PBEsol ΔSCF on r²SCAN+rVV10 geometries run on fluorinated wurtzite ZnO(10-10), with 11.9 F per nm², surface Zn atom (bonded to 3 F and O, and to Cl of the adsorbate; 1.3 Å below the adsorbate-free surface's top heavy atom) beside reacted AlMe2Cl (split into C2H6Al (on F, O and Zn) and Cl (on Zn)), coverage 0.75 per nm² (remark: its lab check passed, but had no case like this; the surface is metastable, as it has a lower form; its calibration, in a metal, may not carry over; other products may be lower) finished: binding energy Eb of the zinc 2p3/2 level with respect to the vacuum level of the surface without adsorbates (calibrated to one measured line) = 1028.22 eV
r²SCAN ΔSCF on r²SCAN+rVV10 geometries run on amorphous InGaZnO₄ surface at a coverage of 6.9 OH per nm², surface Zn atom (bonded to 4 O; 2.6 Å below the adsorbate-free surface's top heavy atom) beside the adsorbed product of the step O-BCl2* + H2O → O-BCl(OH)* + HCl (earlier: BCl3 binds at O-H and loses Cl as HCl), coverage 0.86 per nm² (remark: its lab check passed, but had no case like this; one small patch, and a learned potential made the glass; the surface is metastable, as it has a lower form; its calibration, in a metal, may not carry over; the product may have lower forms) finished: binding energy Eb of the zinc 2p3/2 level with respect to the vacuum level of the surface without adsorbates (calibrated to one measured line) = 1026.06 eV
r²SCAN ΔSCF on r²SCAN+rVV10 geometries run on hydroxylated β-Ga₂O₃(010) (5.8 terminal OH/nm², 5.8 bridging OH/nm²), Zn atom (in HOZn; bonded to O, and to 3 O of the surface) of the adsorbed product of the step O-ZnEt* + H2O → O-Zn(OH)* + C2H6 (earlier: ZnEt2 binds at O-H and loses Et as C2H6), coverage 0.73 per nm² (remark: its lab check passed, but had no case like this; its calibration, in a metal, may not carry over; the product may have lower forms) finished: binding energy Eb of the zinc 2p3/2 level with respect to the vacuum level of the surface without adsorbates (calibrated to one measured line) = 1027.21 eV
HSE06 ΔSCF on r²SCAN+rVV10 geometries run on diamond(111), with one H on each top C atom, Zn atom (in C2H5Zn; bonded to C, and to C of the surface) of the adsorbed product of the step C-H* + ZnEt2 → C-ZnEt* + C2H6, coverage 1.14 per nm² (remark: its lab check passed, but had no case like this; its calibration, in a metal, may not carry over; the product may have lower forms) finished: binding energy Eb of the zinc 2p3/2 level with respect to the vacuum level of the surface without adsorbates (calibrated to one measured line) = 1026.35 eV